At the r2SCAN+rVV10 shifted to the HSE06 gap level, rhombohedral Tl2HfI6 (space group R-3) shows an onset of direct absorption at 1 per μm of 2.98 eV, a calculated onset above band gap of 0.07 eV, an onset of direct absorption at 10 per μm of 3.16 eV, a direct absorption at 589 nm of 0.00 per μm and an efficiency of an ideal solar cell 0.5 μm thick by direct absorption of 4.7 %. At the r2SCAN+rVV10 shifted to the HSE06 gap level, BaPa2S6 (space group P-31m) shows an onset of direct absorption at 1 per μm of 2.97 eV, a calculated onset above band gap of 0.07 eV, an onset of direct absorption at 10 per μm of 3.17 eV, a direct absorption at 589 nm of 0.00 per μm and an efficiency of an ideal solar cell 0.5 μm thick by direct absorption of 4.9 %. At the r2SCAN+rVV10 shifted to the HSE06 gap level, CsNa2InBr6 (space group R3) shows an onset of direct absorption at 1 per μm of 3.82 eV, a calculated onset above band gap of 0.06 eV, an onset of direct absorption at 10 per μm of 4.13 eV, a direct absorption at 589 nm of 0.00 per μm and an efficiency of an ideal solar cell 0.5 μm thick by direct absorption of 0.2 %. According to r2SCAN+rVV10 shifted to the HSE06 gap, monoclinic Na2Ag2CaCl6 (space group C2/m) has an onset of direct absorption at 1 per μm of 5.24 eV, a calculated onset above band gap of 0.64 eV, an onset of direct absorption at 10 per μm of 6.49 eV, a direct absorption at 589 nm of 0.00 per μm and an efficiency of an ideal solar cell 0.5 μm thick by direct absorption of 0.0 %. According to r2SCAN+U shifted to the HSE06 gap, monoclinic Li3MnTeO6 (space group C2) has an onset of direct absorption at 1 per μm of 3.60 eV, a calculated onset above band gap of 0.02 eV, an onset of direct absorption at 10 per μm of 4.65 eV, a direct absorption at 589 nm of 0.00 per μm and an efficiency of an ideal solar cell 0.5 μm thick by direct absorption of 0.7 %. At the r2SCAN shifted to the HSE06 gap level, Rb(H2SO4)(HSO4) (space group P21/c) shows an onset of direct absorption at 1 per μm of 8.97 eV, a calculated onset above band gap of 1.24 eV, an onset of direct absorption at 10 per μm of 9.80 eV, a direct absorption at 589 nm of 0.00 per μm and an efficiency of an ideal solar cell 0.5 μm thick by direct absorption of 0.0 %. At the r2SCAN+U shifted to the HSE06 gap level, CoTa2O6 (space group P42/mnm) shows an onset of direct absorption at 1 per μm of 3.98 eV, a calculated onset above band gap of 0.04 eV, an onset of direct absorption at 10 per μm of 4.49 eV, a direct absorption at 589 nm of 0.00 per μm and an efficiency of an ideal solar cell 0.5 μm thick by direct absorption of 0.0 %. According to r2SCAN+rVV10 shifted to the HSE06 gap, triclinic C12H18N8O2 (space group P-1) has an onset of direct absorption at 1 per μm of 5.18 eV, a calculated onset above band gap of 0.12 eV, an onset of direct absorption at 10 per μm of 5.25 eV, a direct absorption at 589 nm of 0.00 per μm and an efficiency of an ideal solar cell 0.5 μm thick by direct absorption of 0.0 %. At the r2SCAN+U shifted to the HSE06 gap level, tetragonal LiNi6O6F (space group I4/mmm) shows an onset of direct absorption at 1 per μm of 4.92 eV, a calculated onset above band gap of 0.44 eV, an onset of direct absorption at 10 per μm of 5.12 eV, a direct absorption at 589 nm of 0.00 per μm and an efficiency of an ideal solar cell 0.5 μm thick by direct absorption of 0.0 %. According to r2SCAN+U shifted to the HSE06 gap, ZnGa2VO6 (space group C2/c) has an onset of direct absorption at 1 per μm of 2.96 eV, a calculated onset above band gap of 0.02 eV, an onset of direct absorption at 10 per μm of 4.82 eV, a direct absorption at 589 nm of 0.00 per μm and an efficiency of an ideal solar cell 0.5 μm thick by direct absorption of 4.3 %. At the r2SCAN+rVV10 shifted to the HSE06 gap level, trigonal RbNaTeBr6 (space group P312) shows an onset of direct absorption at 1 per μm of 3.27 eV, a calculated onset above band gap of 0.01 eV, an onset of direct absorption at 10 per μm of 3.34 eV, a direct absorption at 589 nm of 0.00 per μm and an efficiency of an ideal solar cell 0.5 μm thick by direct absorption of 2.4 %. At the r2SCAN shifted to the HSE06 gap level, monoclinic CsTaV2O8 (space group P21/m) shows an onset of direct absorption at 1 per μm of 4.35 eV, a calculated onset above band gap of 0.13 eV, an onset of direct absorption at 10 per μm of 4.65 eV, a direct absorption at 589 nm of 0.00 per μm and an efficiency of an ideal solar cell 0.5 μm thick by direct absorption of 0.0 %. According to r2SCAN+rVV10 shifted to the HSE06 gap, monoclinic NaErCl4 (space group P2/c) (remark: 4f levels left out) has an onset of direct absorption at 1 per μm of 6.40 eV, a calculated onset above band gap of 0.15 eV, an onset of direct absorption at 10 per μm of 6.67 eV, a direct absorption at 589 nm of 0.00 per μm and an efficiency of an ideal solar cell 0.5 μm thick by direct absorption of 0.0 %. At the r2SCAN shifted to the HSE06 gap level, monoclinic La(OH)2F (space group P21/m) shows an onset of direct absorption at 1 per μm of 6.34 eV, a calculated onset above band gap of 0.05 eV, an onset of direct absorption at 10 per μm of 7.31 eV, a direct absorption at 589 nm of 0.00 per μm and an efficiency of an ideal solar cell 0.5 μm thick by direct absorption of 0.0 %. According to r2SCAN shifted to the HSE06 gap, orthorhombic FrGaO2 (space group Ima2) has an onset of direct absorption at 1 per μm of 4.70 eV, a calculated onset above band gap of 0.18 eV, an onset of direct absorption at 10 per μm of 5.47 eV, a direct absorption at 589 nm of 0.00 per μm and an efficiency of an ideal solar cell 0.5 μm thick by direct absorption of 0.0 %. According to r2SCAN shifted to the HSE06 gap with spin–orbit coupling, rhombohedral RbBi(SeO4)2 (space group R-3) has an onset of direct absorption at 1 per μm of 4.44 eV, a calculated onset above band gap of 0.08 eV, an onset of direct absorption at 10 per μm of 4.55 eV, a direct absorption at 589 nm of 0.00 per μm and an efficiency of an ideal solar cell 0.5 μm thick by direct absorption of 0.0 %. At the r2SCAN shifted to the HSE06 gap level, trigonal BaSrGa4O8 (space group P-31m) shows an onset of direct absorption at 1 per μm of 4.66 eV, a calculated onset above band gap of 0.07 eV, an onset of direct absorption at 10 per μm of 5.60 eV, a direct absorption at 589 nm of 0.00 per μm and an efficiency of an ideal solar cell 0.5 μm thick by direct absorption of 0.0 %. According to r2SCAN+U+rVV10 shifted to the HSE06 gap, tetragonal Rb3MnCl5 (space group I4/mcm) has an onset of direct absorption at 1 per μm of 5.74 eV, a calculated onset above band gap of 0.05 eV, an onset of direct absorption at 10 per μm of 6.74 eV, a direct absorption at 589 nm of 0.00 per μm and an efficiency of an ideal solar cell 0.5 μm thick by direct absorption of 0.0 %. According to r2SCAN+rVV10 shifted to the HSE06 gap, claudetite II (As2O3) (space group P21/c) has an onset of direct absorption at 1 per μm of 4.70 eV, a calculated onset above band gap of 0.25 eV, an onset of direct absorption at 10 per μm of 5.11 eV, a direct absorption at 589 nm of 0.00 per μm and an efficiency of an ideal solar cell 0.5 μm thick by direct absorption of 0.0 %. At the r2SCAN shifted to the HSE06 gap level, trigonal GdTbO2Se (space group P3m1) (remark: 4f levels left out) shows an onset of direct absorption at 1 per μm of 3.92 eV, a calculated onset above band gap of 0.76 eV, an onset of direct absorption at 10 per μm of 4.58 eV, a direct absorption at 589 nm of 0.00 per μm and an efficiency of an ideal solar cell 0.5 μm thick by direct absorption of 0.3 %. At the r2SCAN shifted to the HSE06 gap level, orthorhombic RbPm2F7 (space group Cmmm) (remark: 4f levels left out) shows an onset of direct absorption at 1 per μm of 8.47 eV, a calculated onset above band gap of 0.11 eV, an onset of direct absorption at 10 per μm of 10.17 eV, a direct absorption at 589 nm of 0.00 per μm and an efficiency of an ideal solar cell 0.5 μm thick by direct absorption of 0.0 %. At the r2SCAN shifted to the HSE06 gap level, hexagonal Ba3Te2O9 (space group P63/mmc) shows an onset of direct absorption at 1 per μm of 4.83 eV, a calculated onset above band gap of 0.34 eV, an onset of direct absorption at 10 per μm of 5.57 eV, a direct absorption at 589 nm of 0.00 per μm and an efficiency of an ideal solar cell 0.5 μm thick by direct absorption of 0.0 %. At the r2SCAN+rVV10 shifted to the HSE06 gap level, rhombohedral Rb3K4NaCl8 (space group R-3m) shows an onset of direct absorption at 1 per μm of 6.34 eV, a calculated onset above band gap of 0.01 eV, an onset of direct absorption at 10 per μm of 7.11 eV, a direct absorption at 589 nm of 0.00 per μm and an efficiency of an ideal solar cell 0.5 μm thick by direct absorption of 0.0 %. According to r2SCAN+rVV10 shifted to the HSE06 gap, K2Cu(C2O4)2·4H2O (space group P21/c) has an onset of direct absorption at 1 per μm of 4.89 eV, a calculated onset above band gap of 0.64 eV, an onset of direct absorption at 10 per μm of 5.30 eV, a direct absorption at 589 nm of 0.00 per μm and an efficiency of an ideal solar cell 0.5 μm thick by direct absorption of 0.0 %.